DFT results

formula; symmetry; case; theory; remark; result
Sc8C2N3; C2/m; -; BEEF-vdW; doubtful: the average over energy may be far from the value at the Fermi level itself, and can even change the other way; DOS within ~0.4 eV of EF 0.513 states/eV per atom
intermetallic ZrAgPdSn; F-43m; -; mBEEF; -; DOS within ~0.4 eV of EF 0.349 states/eV per atom
rubidium gold zinc sulfide (RbAuZnS2); Cmme; neutral gold on the sulfur site (Au(S)), 30 atoms per supercell; DFT-HSE06; -; "computed largest Eg near the Fermi energy 1.391 eV; computed energy of the lowest unoccupied state relative to the highest occupied state 0.000 eV"
intermetallic V4Mo4Cr; I4/mmm; (110) surface plane, 6.4 Å thick layer; DFT-PBEsol; -; surface formation energy 3.00 J m⁻²
FeIr3; Pm-3m; Ga substituting for Fe, 1 in 8; DFT-r2SCAN; -; near-EF spin polarization 20.19 %
Ba2CaAu; P4/mmm; neutral Ca interstitial, 32-atom cell; r2SCAN+SOC; -; DOS within ~0.4 eV of EF 0.977 states/eV per atom
beryllium iron silicide (Be4FeSi); F-43m; -; DFT-r2SCAN; -; ΔEf -0.16 eV atom⁻¹
magnesium yttrium palladium phosphide (MgYPd5P2); P4/mmm; neutral oxygen interstitial (O(i)), relative to the pure elements, supercell of 36 atoms; r2SCAN+rVV10; -; formation energy E_f -0.58 eV